First-principles data

- BaLaAg2Sb2 (P-3m1): GGA-PBEsol elastic constant C33 55.87 GPa, elastic constant C44 30.59 GPa, Drude plasma energy (mean over directions) 2.410 eV, Drude plasma energy (in the basal plane) 2.870 eV, Drude plasma energy (along c) 0.970 eV, resistivity times mean free path, ρλ (mean over directions) 29.80 10⁻¹⁶ Ω m²
- LiAgIn2Se4 (I-4): HSE12s elastic constant C33 54.02 GPa, elastic constant C44 22.70 GPa, highest zone-centre vibration of the computed cell 315.3 cm⁻¹, Poisson's ratio (Hill average) 0.328, longitudinal speed of sound in a polycrystal 3.475 km/s, transverse speed of sound in a polycrystal 1.759 km/s
- SrZrSb (I4/mmm): HSE elastic constant C33 62.08 GPa, elastic constant C44 31.87 GPa, Poisson's ratio (Hill average) 0.231, longitudinal speed of sound in a polycrystal 3.985 km/s, transverse speed of sound in a polycrystal 2.356 km/s, elastic Debye temperature 250.9 K
- Ca2Zn2SiGe (P-6m2): GGA-PBEsol elastic constant C33 58.97 GPa, elastic constant C44 41.82 GPa, Drude plasma energy (mean over directions) 1.759 eV, Drude plasma energy (in the basal plane) 1.958 eV, Drude plasma energy (along c) 1.270 eV, resistivity times mean free path, ρλ (mean over directions) 70.25 10⁻¹⁶ Ω m²
- Zr3Pt2NiGa3 (P-62m): GGA-PBEsol elastic constant C33 211.8 GPa, elastic constant C44 96.43 GPa, Poisson's ratio (Hill average) 0.301, longitudinal speed of sound in a polycrystal 5.093 km/s, transverse speed of sound in a polycrystal 2.717 km/s, elastic Debye temperature 354.3 K
- Zn2SnSe4 (P-42m): GGA-PBEsol elastic constant C33 63.71 GPa, elastic constant C44 35.20 GPa, Poisson's ratio (Hill average) 0.267, longitudinal speed of sound in a polycrystal 3.680 km/s, transverse speed of sound in a polycrystal 2.075 km/s, elastic Debye temperature 235.8 K
- LaRuRhAs2 (I-4m2): HSE elastic constant C33 104.2 GPa, elastic constant C44 35.63 GPa, Poisson's ratio (Hill average) 0.292, longitudinal speed of sound in a polycrystal 4.566 km/s, transverse speed of sound in a polycrystal 2.473 km/s, elastic Debye temperature 308.5 K
- Mg3BN3 (P4/mmm): GGA-PBEsol elastic constant C33 271.3 GPa, elastic constant C44 21.07 GPa, Poisson's ratio (Hill average) 0.313, longitudinal speed of sound in a polycrystal 8.232 km/s, transverse speed of sound in a polycrystal 4.298 km/s, elastic Debye temperature 650.7 K
- ZnHgS2 (I-42d): GGA-PBEsol elastic constant C33 85.49 GPa, elastic constant C44 34.06 GPa, highest zone-centre vibration of the computed cell 318.6 cm⁻¹, Poisson's ratio (Hill average) 0.344, longitudinal speed of sound in a polycrystal 4.033 km/s, transverse speed of sound in a polycrystal 1.966 km/s
- KAlSi (P63/mmc): DFT-LDA elastic constant C33 43.25 GPa, elastic constant C44 14.78 GPa, Poisson's ratio (Hill average) 0.217, longitudinal speed of sound in a polycrystal 6.072 km/s, transverse speed of sound in a polycrystal 3.651 km/s, elastic Debye temperature 402.8 K
- RbPdO6Br (P312): GGA-PBEsol elastic constant C33 59.14 GPa, elastic constant C44 13.98 GPa, Poisson's ratio (Hill average) 0.298, longitudinal speed of sound in a polycrystal 4.628 km/s, transverse speed of sound in a polycrystal 2.483 km/s, elastic Debye temperature 332.4 K
- BaAg3Ge (I4mm): HSE elastic constant C33 79.54 GPa, elastic constant C44 17.22 GPa, Poisson's ratio (Hill average) 0.334, longitudinal speed of sound in a polycrystal 3.283 km/s, transverse speed of sound in a polycrystal 1.639 km/s, elastic Debye temperature 188.8 K
- SnAsS3 (R-3): rVV10 elastic constant C33 28.91 GPa, elastic constant C44 11.41 GPa, highest zone-centre vibration of the computed cell 360.6 cm⁻¹, Poisson's ratio (Hill average) 0.366
- ZnCd5S2Te4 (P3m1): GGA-PBEsol elastic constant C33 83.05 GPa, elastic constant C44 12.22 GPa, Poisson's ratio (Hill average) 0.354, longitudinal speed of sound in a polycrystal 3.468 km/s, transverse speed of sound in a polycrystal 1.648 km/s, elastic Debye temperature 178.0 K
- NbVN (P31m): GGA-PBEsol elastic constant C33 455.8 GPa, elastic constant C44 156.8 GPa, Poisson's ratio (Hill average) 0.279, longitudinal speed of sound in a polycrystal 7.931 km/s, transverse speed of sound in a polycrystal 4.392 km/s, elastic Debye temperature 641.5 K
- HfCuSiP (P4/nmm): GGA-PBEsol elastic constant C33 231.4 GPa, elastic constant C44 100.3 GPa, Poisson's ratio (Hill average) 0.238, longitudinal speed of sound in a polycrystal 5.806 km/s, transverse speed of sound in a polycrystal 3.406 km/s, elastic Debye temperature 460.5 K
- ZrRuSn (P-62m): GGA-PBEsol elastic constant C33 211.0 GPa, elastic constant C44 85.06 GPa, Poisson's ratio (Hill average) 0.375, longitudinal speed of sound in a polycrystal 4.924 km/s, transverse speed of sound in a polycrystal 2.200 km/s, elastic Debye temperature 280.3 K
- SrCuSn (P63/mmc): r²SCAN elastic constant C33 60.62 GPa, elastic constant C44 25.14 GPa, Poisson's ratio (Hill average) 0.320, longitudinal speed of sound in a polycrystal 3.706 km/s, transverse speed of sound in a polycrystal 1.909 km/s, elastic Debye temperature 211.5 K
- BaSbH (R3m): GGA-PBEsol elastic constant C33 34.70 GPa, elastic constant C44 21.38 GPa, Poisson's ratio (Hill average) 0.279, longitudinal speed of sound in a polycrystal 3.031 km/s, transverse speed of sound in a polycrystal 1.679 km/s, elastic Debye temperature 181.3 K
- WNi3 (P63/mmc): GGA-PBEsol elastic constant C33 482.0 GPa, elastic constant C44 84.61 GPa, Poisson's ratio (Hill average) 0.325, longitudinal speed of sound in a polycrystal 5.623 km/s, transverse speed of sound in a polycrystal 2.864 km/s, elastic Debye temperature 422.9 K
- Ti3W3Au2 (R32): GGA-PBEsol elastic constant C33 290.9 GPa, elastic constant C44 101.2 GPa, Poisson's ratio (Hill average) 0.316, longitudinal speed of sound in a polycrystal 4.821 km/s, transverse speed of sound in a polycrystal 2.501 km/s, elastic Debye temperature 331.9 K
- BaSrZn2In2 (P-3m1): GGA-PBEsol elastic constant C33 44.38 GPa, elastic constant C44 19.93 GPa, Poisson's ratio (Hill average) 0.238, longitudinal speed of sound in a polycrystal 3.455 km/s, transverse speed of sound in a polycrystal 2.024 km/s, elastic Debye temperature 220.4 K
- Mg2SeTe (P4/mmm): GGA-PBEsol elastic constant C33 112.1 GPa, elastic constant C44 34.37 GPa, Poisson's ratio (Hill average) 0.229, longitudinal speed of sound in a polycrystal 4.798 km/s, transverse speed of sound in a polycrystal 2.846 km/s, elastic Debye temperature 329.4 K
- Ca4BiTe2Br (I4/mmm): PBEsol+D3 elastic constant C33 85.44 GPa, elastic constant C44 17.30 GPa, Poisson's ratio (Hill average) 0.243, longitudinal speed of sound in a polycrystal 3.940 km/s, transverse speed of sound in a polycrystal 2.295 km/s, elastic Debye temperature 242.8 K